monoclinic TiHf2NbC4 (space group #10), neutral H interstitial defect (H_{i}), 32-atom supercell, elemental reference states / HSE (remark: doubtful: it includes the strain energy of another functional's geometry) / energy of formation 1.25 eV
NbO (space group Pm-3m), P substituting for O, 4.17% P / OFR2 / average DOS within approximately ±0.4 eV of the Fermi level 0.389 states/eV per atom
monoclinic V3B4 (space group #12) / HSE / theoretical band gap Eg 0.00 eV
trigonal SrBeSbH (space group #156), (11-20) slab, slab thickness = 16.8 Å / HISS+SOC / EA 2.84 eV
hexagonal SrAuAs (space group #187), Hg dopant on an Au site (Hg_{Au}) (site 2 of 2), 1/12 substitution / HSE / substitution energy 1.09 eV
tetragonal La4YAu5 (space group #123), (110) slab, slab thickness = 7.8 Å / HSE (remark: doubtful: it includes the strain energy of another functional's geometry) / γ_surf 0.83 J/m2
orthorhombic Cu2SnS2Se (space group #36), (110) slab, slab thickness = 5.8 Å / r2SCAN+SOC / γ_surf 0.43 J/m2
triclinic Ag2SbAlS4 (space group #1), Br dopant on a S site (Br_{S}) (site 3 of 4), 1/16 substitution / HSE (remark: doubtful: this method may have relaxed the cell to another structure than the given one) / theoretical maximum bandgap in the neighbourhood of the Fermi energy 1.592 eV / theoretical highest occupied to lowest unoccupied eigenvalue gap 0.000 eV